{"compound": "monoclinic NaAgTl₂S₂Se₂", "space_group": "C2", "method": "r2SCAN", "remark": "doubtful: the cell and its end members may not have kept one structure", "ΔE_mix vs. I212121 AgTlSSe and I212121 NaTlSSe [meV per atom]": 5.904}